{"formula": "In3Al2P5", "sg": "Cm", "xc": "r²SCAN+D4", "m_e* [mₑ]": 0.35}
{"formula": "InSe", "sg": "Cmcm", "xc": "r²SCAN+D3(BJ)", "m_e* [mₑ]": 0.12, "measured": "InSe (phase not stated): electron mass 0.143 m_e"}
{"formula": "PbMn2Br6", "sg": "C2/m", "xc": "r²SCAN+rVV10", "m_e* [mₑ]": 1.71}
{"formula": "Ca2CdO3", "sg": "Immm", "xc": "r²SCAN+D3(BJ)", "m_e* [mₑ]": 0.36}
{"formula": "AlGa3Se6", "sg": "Cm", "xc": "PBEsol+D3(BJ)", "m_e* [mₑ]": 0.22}
{"formula": "Cs2PdH4", "sg": "P42/mnm", "xc": "DFT-r2SCAN", "m_e* [mₑ]": 1.15}
{"formula": "Ba4SrAu2O8", "sg": "I4/mmm", "xc": "PBEsol+D3(BJ)", "m_e* [mₑ]": 0.63}
{"formula": "Ba2HfS2Se2", "sg": "I4/mmm", "xc": "DFT-PBEsol", "remark": "doubtful", "m_e* [mₑ]": 0.24}
{"formula": "Sr3In3SnGe2H3", "sg": "R3", "xc": "rSCAN", "m_e* [mₑ]": 0.26}
{"formula": "As4SeS3Br4", "sg": "Cm", "xc": "BEEF-vdW", "remark": "doubtful", "m_e* [mₑ]": 0.41}
{"formula": "Mn3PtS8", "sg": "R-3m", "xc": "r²SCAN+rVV10", "m_e* [mₑ]": 0.52}
{"formula": "In3GaAl3N7", "sg": "Cm", "xc": "DFT-r2SCAN", "m_e* [mₑ]": 0.18}
{"formula": "Sc2O2ClBr", "sg": "Pmm2", "case": "sheet, 1 layer", "xc": "HISS", "m_e* [mₑ]": 1.17}
{"formula": "Zn3Sn5O8", "sg": "P4mm", "xc": "DFT (LDA)", "m_e* [mₑ]": 0.74}
{"formula": "Ba3SrBi2S", "sg": "Immm", "xc": "SOGGA", "m_e* [mₑ]": 0.20}
{"formula": "HfSeH2", "sg": "R-3m", "xc": "HSE12s+SOC", "m_e* [mₑ]": 0.46}
{"formula": "PdP2S6", "sg": "C2", "case": "freestanding sheet, 2-layer-thick film", "xc": "rVV10", "remark": "doubtful", "m_e* [mₑ]": 0.62}
{"formula": "Ga2SnI6", "sg": "R3", "case": "freestanding sheet, 4-layer-thick film", "xc": "HISS", "remark": "doubtful", "m_e* [mₑ]": 0.65}
{"formula": "Rb2K2CdP2", "sg": "R-3m", "xc": "r²SCAN+D3(BJ)", "m_e* [mₑ]": 0.28}
{"formula": "InLaSe3", "sg": "P21/m", "xc": "rev-vdW-DF2", "m_e* [mₑ]": 0.19}
{"formula": "Sr2SiO4", "sg": "Fddd", "xc": "DFT-PBEsol", "m_e* [mₑ]": 0.42}
{"formula": "B2NP", "sg": "P-4m2", "xc": "DFT (LDA)", "remark": "doubtful", "m_e* [mₑ]": 0.33}
{"formula": "BiSbSSe2", "sg": "Pm", "xc": "r²SCAN+D3(BJ)", "m_e* [mₑ]": 0.20}
{"formula": "Ga2Al3BSb5As", "sg": "Cm", "xc": "DFT-r2SCAN", "m_e* [mₑ]": 0.19}